Simulation summary

compound  symmetry  theory  density [g/cm³]  energy above competing phases [meV/atom]  cohesive energy [eV/atom]
RhTaMoO7  P21/c  r²SCAN+rVV10  7.30  14  6.18